DFT results

According to HSE06+D3(BJ), a 2D sheet of Hf4NbS10 [C2/m, No. 12] (2L) has a theoretical Eg of 0.00 eV.

According to optB88-vdW, the (001) surface of PdAg2 [Pnma, No. 62] (13.6 Å slab) has a theoretical Eg of 0.00 eV.

According to PBEsol+DMFT, SrTiB4 [Cmmm, No. 65] has a theoretical Eg of 0.00 eV.

At the HSEsol level, the (100) surface of Ga2AlSb3 [Cmc21] (13.0 Å film) shows a theoretical Eg of 1.39 eV.

At the GW (G₀W₀@PBEsol) level, PtSnWS6 [C2, No. 5] shows a theoretical Eg of 0.64 eV.

According to HSE06, the (010) surface of Tl3Cd2I7 [Pbam, No. 55] (7.4 Å slab) has a theoretical Eg of 3.06 eV.

At the r2SCAN level, the (110) surface of ScRhCoIn [F-43m] (11.0 Å film) shows a theoretical Eg of 0.00 eV.

At the HSE06 level, the (001) surface of Sc3As2S [Immm, No. 71] (11.3 Å slab) shows a theoretical Eg of 0.00 eV.

At the HSE06 level, YNi2Ge [P63/mmc] shows a theoretical Eg of 0.00 eV.

At the optPBE-vdW level, the (110) surface of RuB [I4_1md, No. 109] (6.0 Å slab) shows a theoretical Eg of 0.00 eV.

At the HSE06 level, the (110) surface of Ca2Ti3O8 [C2/m] (15.7 Å film) shows a theoretical Eg of 4.47 eV.

According to HISS, NpAsS [P4/nmm, No. 129] has a theoretical Eg of 0.00 eV.